First-principles data

- BiNbO₄ (space group #36), +2.25% uniaxial strain along [010]: HSE06 calculated band gap 3.7 eV [expt.: unstrained BiNbO4 (phase not stated): band gap = 2.6 eV]